Simulation summary

When ZrI$_{2}$Br (No. 38) is calculated with OFR2, the calculated band-gap energy is 0.32 eV. We ran TASK on a neutral Si vacancy (3-fold site) in Si$_{5}$C$_{3}$ (No. 121) (calculated in a cell of 40 atoms) (remark: doubtful: a label or description may not fit the structure that was computed) and found that its calculated largest eigenvalue gap in the neighborhood of the Fermi level is 0.647 eV and its calculated energy separation between the highest filled and lowest empty states is 0.119 eV. When Mg3GaAlN4 (Cc) is calculated with GW (G0W0@r2SCAN), the calculated largest eigenvalue gap in the neighborhood of the Fermi level is 3.599 eV and the calculated energy separation between the highest filled and lowest empty states is 3.599 eV. We ran r2SCAN on Ga substituting for Sn in SnGe5SeTe5 (Pm) (1 in 4) and found that its energy of substitution is 0.14 eV. When a (100)-oriented CuSn$_{2}$GaO$_{4}$ surface (No. 12) (16.9 Å thick layer) is calculated with r2SCAN, the ionization potential (IP) is 4.59 eV. When a (110)-oriented TiMn$_{2}$Sb surface (No. 225) (8.5 Å thick layer) is calculated with PBEsol (remark: doubtful), the magnetic moment per atom is 0.54 μB per atom. When a neutral Sb vacancy in Hf5Co2Sb (Fmmm) (32-atom cell) is calculated with r2SCAN, the DOS within ~0.4 eV of E$_{F}$ is 0.942 states/eV per atom. We ran LDA on a neutral Sb vacancy in LaPtSb (No. 186) (calculated in a cell of 24 atoms) and found that its DOS within ~0.4 eV of E$_{F}$ is 0.354 states/eV per atom. When Fe$_{4}$RhPd$_{4}$ (No. 139) is calculated with PBEsol, the ΔH$_{f}$ is 0.02 eV atom⁻¹. We ran evGW@r2SCAN on a substitutional Te impurity at the Se site (site 4 of 5) in WMo$_{3}$S$_{3}$Se$_{5}$ (No. 6) (1 of 10 replaced) and found that its calculated largest eigenvalue gap in the neighborhood of the Fermi level is 1.315 eV and its calculated energy separation between the highest filled and lowest empty states is 1.315 eV. We ran rev-vdW-DF2 on a (100)-oriented MoPd$_{3}$ surface (No. 139) (7.7 Å thick layer) and found that its DOS within ~0.2 eV of E$_{F}$ is 1.067 states/eV per atom. We ran HSE06 on the (10-10) surface of Mg2Ir3Sb (P-3m1) (3.8 Å film) and found that its DOS within ~0.2 eV of E$_{F}$ is 0.574 states/eV per atom. We ran TM on a neutral Bi-on-As antisite in Sc4AsSb2Bi (P2/m) (32-atom cell) and found that its DOS within ~0.4 eV of E$_{F}$ is 0.213 states/eV per atom. We ran rVV10 on a 2D slab of HfTe (No. 129) (3-layer) and found that its DOS within ~0.2 eV of E$_{F}$ is 0.753 states/eV per atom. We ran PBEsol on neutral Si on the Ni site (next to 8 Ni and 2 Si) in YNi$_{11}$Si (No. 12) (calculated in a cell of 26 atoms) and found that its mean radial shift ⟨Δr⟩ of the defect's first neighbours (negative if inward) is -0.016 Å and its maximum host-atom displacement Δr$_{max}$ is 0.103 Å. When Au substituting for Ag in AgCu5Zn4 (P4/mmm) (1 in 4) is calculated with HSE06 (remark: doubtful), the DOS within ~0.4 eV of E$_{F}$ is 0.197 states/eV per atom.